Calculated properties

copper dialuminide (I4/mcm), random substitution of copper by aluminum, 19% of Cu sites, equivalent to 6.2 per 100 total lattice sites by DFT (PBEsol) => shortest Cu–Cu distance 2.41 Å, minimum interatomic distance r_min for Cu-Al pairs 2.37 Å, shortest Al–Al distance 2.53 Å
IrAl (Pm-3m), randomly placed Cu atoms on Al sites, 11.8 per 100 lattice sites, or 24% of the Al sites by DFT (PBEsol) => shortest Cu–Cu distance 2.91 Å, minimum interatomic distance r_min for Cu-Al pairs 2.90 Å, minimum interatomic distance r_min for Cu-Ir pairs 2.53 Å, shortest Al–Al distance 2.92 Å, minimum interatomic distance r_min for Al-Ir pairs 2.52 Å, shortest Ir–Ir distance 2.94 Å